DFT results

PtPdNi2Ge4 [Pm] by DFT (r2SCAN) -> volume per atom 14.8 A^3/atom
(110) theta-Al2O3 surface, d_slab = 8.6 Å by SevenNet-0 (machine-learned potential) -> surface energy σ 1.73 J m-2; vs lab value: Al2O3 (phase not stated): mean surface energy = 0.905 J/m² (face)
(110) CsKSnCl6 surface [F-43m, No. 216], d_slab = 7.4 Å by PBE+D3(BJ) -> computed Eg 2.71 eV
HfMn5As4 [Cm, No. 8] by DFT (PBEsol) -> DOS near EF (about ±0.4 eV) 0.716 states/eV per atom, spin polarisation in the vicinity of the Fermi level -8.24 %, maximum atom-resolved spin moment 2.980 Bohr magnetons, enthalpy of mixing ΔH_mix from the C2/m end members Mn3As2 and Hf3As2 -14.98 meV/atom
CsNaF2 [R-3m], (11-20) surface, 9.5 Å film by DFT (PBEsol) -> surface energy σ 0.29 J m-2
InAlN2 [R3m] by DFT (r2SCAN) -> computed largest eigenvalue gap in the neighborhood of the Fermi level 1.248 eV, computed electronic gap between occupied and empty levels 1.248 eV; vs lab value: Al0.5In0.5N (alloy, wurtzite, P63mc): optical gap = 2.56 eV (film, sputtered on sapphire, degenerate n-type 10^20-10^21 cm-3, Burstein-Moss shifted)
GaAl3As4 [Pm], Ge substituting for Al (site 1 of 6), 16.7% Ge by DFT (PBE) -> unit-cell parameter a 7.070 angstrom, length of lattice vector b 4.092 angstrom, lattice parameter c 13.51 angstrom, average nearest-neighbor distance at the 4-coordinate dopant site 2.539 angstrom, ΔV/V (per-atom volumes) 1.809 %
(11-20) RuIrSi4 surface [R-3m, No. 166], d_slab = 3.8 Å by DFT (PBEsol) -> surface energy σ 1.54 J m-2
(100) Sc3CoC4 surface [Immm, No. 71], d_slab = 5.1 Å by PW91 (remark: doubtful: it includes the strain energy of another functional's geometry) -> surface energy σ 2.46 J m-2
SnF4 [I4/mmm, No. 139], 2D sheet, 1-layer by r2SCAN+D3(BJ) -> mean nearest-neighbor separation 1.942 angstrom, out-of-plane distance between the outermost atoms 3.740 angstrom, unit-cell parameter a 4.097 angstrom
(11-20) wurtzite CdSe surface [P63mc, No. 186], d_slab = 4.3 Å by HSE06@PBE -> conduction band minimum below the vacuum level 3.50 eV; vs lab value: CdSe (P63mc): electron affinity = 4.95 eV (approximate value)
reidite (ZrSiO4) [I41/a, No. 88] by HSE06@PBE -> computed Eg 6.30 eV; vs lab value: ZrSiO4 (amorphous): band gap = 6.0 eV
(100) Sr2TiSnO6 surface [P4/mbm, No. 127], d_slab = 8.5 Å by optB88-vdW (remark: doubtful: it includes the strain energy of another functional's geometry) -> surface energy σ 1.37 J m-2
SnSiGe2 [R3m], neutral Sn vacancy (site 1 of 2), 32-atom cell by DFT (PBEsol) -> DOS near EF (about ±0.4 eV) 0.231 states/eV per atom
ordered Al0.75Ga0.25F3 [Im-3m, No. 229] by PBE+D3(BJ) (remark: doubtful) -> directional harmonic mean hole mass ⟨1/mh*⟩⁻¹ 2.990 m_e
SnGeSi4 [P3m1], (11-20) surface, 8.1 Å film, hydrogen-capped by PET-OMat-S (machine-learned potential) -> surface energy γ relative to the bulk crystal and gas-phase H2 0.065 J m-2